First-principles data

Compound	Symmetry	System	Method	Remark	Result
CdNb2O6	C2/m	-	MS2	-	calculated minimum direct energy gap 3.773 eV
Ca2In3GaTe8	Pm	+3.6% (010) biaxial strain	r²SCAN+D4	-	calculated VBM–CBM gap 1.16 eV
HfSH2	R3m	lattice parameters set to HfSeH2 values	DFT-HSE06	-	calculated minimum direct energy gap 1.334 eV
Na2CaHfTe4	P2/m	under 8 GPa pressure	DFT-HSE06	without LO-TO splitting	top zone-centre optical mode 255 cm^-1
Ti2NbMoN4	P-6m2	-	DFT-HSE06	doubtful: it includes the strain energy of another functional's geometry	E_form -1.17 eV/atom
SrHgSi	P63/mmc	-	SOGGA	-	cell volume per atom 25.1 Å3/atom
Ga4NP2As	I-42m	-	r²SCANh	-	calculated VBM–CBM gap 1.64 eV
TaSi3CGe3	Pmm2	-	PET-MAD-S 1.6 (machine-learned potential)	-	cell volume per atom 19.0 Å3/atom
PbSiO4	Cmmm	-	evGW0@r²SCAN	-	calculated VBM–CBM gap 1.23 eV
ScMn2Si2	I4/mmm	-	MACE-MPA-0 (machine-learned potential)	-	B0 114 GPa
Cs2CN2	C2/m	-	DFT-r2SCAN	-	cell volume per atom 24.3 Å3/atom
PtAlO2	R-3m	-	DFT-HSE06	without LO-TO splitting	top zone-centre optical mode 813 cm^-1